Calculated properties

Sr2Zn (space group I4/mmm) | r²SCAN+SOC (remark: doubtful) | DOS within ~0.2 eV of EF 0.839 states/eV per atom | ⟨vF⟩ 4.122 10⁵ m/s
IrZn2Ge (space group P6_3/mmc) | OFR2 | DOS within ~0.2 eV of EF 0.194 states/eV per atom